Computed values

scalar-relativistic Hartree-Fock gives the isolated neutral Co–Kr diatomic system (lowest state found, referenced to the free atoms) (remark: not checked against measurements) a potential energy of interaction with the atoms 1.2 Å apart of 50.00 eV, a potential energy of interaction with the atoms 1.3 Å apart of 34.42 eV, a potential energy of interaction with the atoms 1.4 Å apart of 24.34 eV, a potential energy of interaction with the atoms 1.5 Å apart of 17.16 eV, a potential energy of interaction with the atoms 1.6 Å apart of 12.26 eV and a potential energy of interaction with the atoms 1.8 Å apart of 6.799 eV. scalar-relativistic r2SCAN predicts that the isolated neutral Kr–Sn diatomic system (lowest state found, referenced to the free atoms) (remark: not checked against measurements) has a potential energy of interaction with the atoms 0.3 Å apart of 10665.3 eV, a potential energy of interaction with the atoms 0.35 Å apart of 7271.7 eV, a potential energy of interaction with the atoms 0.4 Å apart of 5117.0 eV, a potential energy of interaction with the atoms 0.45 Å apart of 3607.2 eV, a potential energy of interaction with the atoms 0.5 Å apart of 2623.2 eV and a potential energy of interaction with the atoms 0.6 Å apart of 1501.0 eV.